First-principles data

The V_N–F complex in Nb₄N₃ (I4/mmm, #139) (lowest-energy N site, F coordinated by 6 Nb, vacancy formation energy included, F referenced to F₂ gas and N to the pure element) was studied in PBEsol on rescaled r2SCAN geometries (remark: not checked against measurements), where its heat of solution without zero-point correction equals 0.62 eV and its dissolution energy with r2SCAN zero-point correction equals 0.64 eV.
The band of the C-C stretch of CH bonded to two C and Ru (mixed with the bend of CH bonded to two C and Ru; 3 modes per cell) at the reacting site before the step O-H* + O-Ru(EtCp)* → (O)2Ru* + EtCpH (earlier: Ru(EtCp)(dmpd) binds at O-H and loses dmpd as Hdmpd; dmpd = 2,4-dimethylpentadienyl) on amorphous SiO2 with 4.1 OH per nm² (1.5 nm² cell) was studied in r2SCAN+rVV10 (remark: not checked against measurements; one small patch, and a learned potential made the glass), where its IR band intensity per simulation cell (electric field along the surface normal) equals 2.9 km/mol.
C substituting for Si close to the interface of SiO₂ with the polar 4H-SiC surfaces (interface 2, 4H-SiC (0001̄) (C face)/amorphous SiO₂, d = 5.2 Å into the SiO₂, site bonded to 4 O atoms) was studied in HISS (remark: one site in one model; the same calculation in HSE06 missed its lab check), where its E_t − E_v (+1/0), 4H-SiC equals 0.06 eV.
N on Si's site at the threading edge (a-type) dislocation in SiC (P63mc) (4H polytype, Burgers vector 1/3⟨11-20⟩, line along [0001], glide plane (1-100), lowest core structure found, one defect per 10.1 Å of line) was studied in HSE06 on r2SCAN geometries (remark: the same calculation in r2SCAN missed its lab check in Si; may not be converged with the cell's size; a better reconstructed core would probably bind less), where its segregation energy to the dislocation for charge state +1, sign chosen so that positive means attraction equals 5.71 eV.